First-principles data

compound & functional & remark & shortest bond from adsorbate Ru to surface Ru [Å] & shortest bond from adsorbate C to surface Ru [Å] & longest Ru-C bond length within the adsorbate [Å] & longest C-C bond length within the adsorbate [Å] & Ru-H bond length within the adsorbate [Å] & Ru-O bond length within the adsorbate [Å] \\
\hline
Ru(C2H4)Cp(CO)2 adsorbed on Ru(10-11) & rev-vdW-DF2 & a ligand is bound by another atom than usual; some starts fell apart, so it may be short-lived & 2.63 & 2.00 & 2.51 & 1.48 & 2.01 & 2.26 \\